First-principles data

| compound | symmetry | system | theory | remark | result |
|---|---|---|---|---|---|
| monoclinic Mg3Al14O24 | Cm | Pr_Mg center, 2a site, fractional coordinates 0, 0, 0, growth limit where the defect forms most readily | r2SCAN with HSE06 band edges | further charges may be stable | ΔEf(q = +1) with the Fermi energy at the VBM -1.99 eV; ΔEf(q = -1) with the Fermi energy at the VBM 11.16 eV |
| monoclinic NaInW2O8(100) slab | P2/c | outermost layer half a plane of Na, subsurface O | r²SCAN | - | scalar surface stress ½ Tr f (positive if tensile) -0.8 N/m |
| monoclinic PdAu2F8(11-1) slab | P21/c | outermost layer half a plane of F, subsurface F (out of AuF), Au (out of AuF), half a plane of F and F, from the bulk band edges | HSE | - | electron affinity (EA) 6.5 eV |
| tetragonal Ga2GeTe | I-42d | Te_Ga center | r2SCAN+rVV10 with HSE06 band edges | - | zero-phonon energy for electron capture at a centre of charge 0 0.58 eV; Franck–Condon relaxation energy on electron trapping by the 0 charge state 0.16 eV; mean phonon energy of the q → q − 1 electron-capture transition with q = 0 16 meV; classical energy barrier to non-radiative electron capture by the defect in charge state 0 0.27 eV; emission peak energy for radiative electron capture in charge state 0 0.42 eV; 300 K emission peak width (FWHM) for capture of a CBM electron by the 0 charge state 0.22 eV |
| tetragonal AgCd2InS4 | I-42m | F_S center, at the chemical potential limit most favorable to the defect | r2SCAN+rVV10 with HSE06 band edges | - | energy of defect formation with the Fermi level at the gap centre 1.16 eV |
| monoclinic Hf3O3N2 | Cm | C_N center, 2a site, fractional coordinates 0.62, 0, 0.69, growth limit where the defect forms most readily | r2SCAN with HSE06 band edges | further charges may be stable | energy of defect formation with the Fermi level at the gap centre 2.23 eV |
| K2InCl5·H2O | Pnma | (210) surface, ending in H over KClO | r²SCAN | - | displacement of surface hydrogen atoms away from the middle of the slab 0.15 Å |
| rhombohedral ScIn(BO3)2 | R-3 | Sn_In center | DD-RSH-CAM | - | E(+1/-1) - E_VBM 5.43 eV; E_CBM - E(+1/-1) 2.21 eV |
| tetragonal ZnGa2SiAs4 | I-42m | hole trapped by its own lattice distortion | r²SCAN | no self-trapped carrier was found | self-trapping energy 0.00 eV |
| tetragonal V5SiB2(110) slab | I4/mcm | outermost layer B, subsurface V4B2 | r²SCAN | - | workfunction 4.8 eV |
| rhombohedral Er2Rh3Si(10-11) slab | R-3m | outermost layer Er, subsurface Rh2Si | r²SCAN | - | workfunction 2.4 eV |
| orthorhombic K2PdS2(001) slab | Immm | outermost layer K, subsurface PdS2, from the bulk band edges | r²SCAN | - | electron affinity (EA) 1.1 eV |